Ta3Mo2Rh, thin film exposing the (010) face, ~13 Å thick ({110} of the parent cubic lattice), outermost Mo replaced by W by PBEsol => density of electronic states g(E) within roughly 0.2 eV on either side of the Fermi level 0.830 states/eV per atom
(101) tetragonal W2Co surface (I4/mcm, tetragonal), slab thickness = 11.1 Å by PBEsol => density of electronic states g(E) within roughly 0.2 eV on either side of the Fermi level 1.028 states/eV per atom
(100) cubic Ca3Cu4Ga4 surface (I-43m, cubic), slab thickness = 11.2 Å by PBEsol => density of electronic states g(E) within roughly 0.2 eV on either side of the Fermi level 0.670 states/eV per atom
(101) tetragonal Nb5Ir4Pd surface (P4/mmm, tetragonal), slab thickness = 5.6 Å by PBEsol => density of electronic states g(E) within roughly 0.2 eV on either side of the Fermi level 1.215 states/eV per atom